First-principles data

compound  space group  theory  ΔE vs. competing phases [meV atom⁻¹]  electronic DOS g(EF) [per eV per atom]
Ti3B4Sb  P-6m2  DFT (r2SCAN)  104  0.30